r2SCAN+rVV10 gives the band of the antisymmetric deformation of CH3 bonded to O (mixed with the umbrella of CH3 bonded to O; 4 modes per cell) at the reacting site after the step O-H* + SiPh(OMe)3 → O-SiPh(OMe)2* + MeOH on hydroxylated alpha-Al2O3 (0001) carrying 15.3 × 10¹⁴ bridging OH/cm² (computational cell 1.4 nm² in area) (remark: not checked against measurements; the product may have lower forms) an IR intensity per cell with the field normal to the surface of 4.1 km/mol.
rev-vdW-DF2 gives the band of the Si-N stretch of NH bonded to Hf and Si (one mode per cell) at the reacting site after the step N-H* + HfCl4 → N-HfCl3* + HCl on Si(100)-(2×1), with one NH2 and one H on each dimer, and every NH2 on the same side of the row (1.2 nm² cell) (remark: not checked against measurements; the product may have lower forms) an IR intensity per cell with the field normal to the surface of 68 km/mol.
r2SCAN+rVV10 gives the band of the antisymmetric deformation of CH3 bonded to Si (6 modes per cell) at the reacting site before the step SiMe3* → SiMe2* + Me* (earlier: SiMe3(NMe2) dissociates at its bond to NMe2) on bare iridium (111) substrate (computational cell 1.0 nm² in area) (remark: not checked against measurements) an IR intensity per cell with the field normal to the surface of 1.3 km/mol.
DFT (PBEsol) predicts that the band of the Si-O stretch of O bonded to Al and Si (mixed with the Al-O stretch of O bonded to Al and Si; one mode per cell) at the reacting site before the step Al-O-H* + HfCl4 → Al-O-HfCl3* + HCl (earlier: AlMe3 monomer binds at O-H and loses Me as CH4, then H2O replaces the grafted group's Me with OH, releasing CH4 (twice)) on α-cristobalite SiO2(101) with 4.9 single silanols per nm² (1.6 nm² cell) (remark: not checked against measurements) has an IR intensity per cell with the field normal to the surface of 140 km/mol.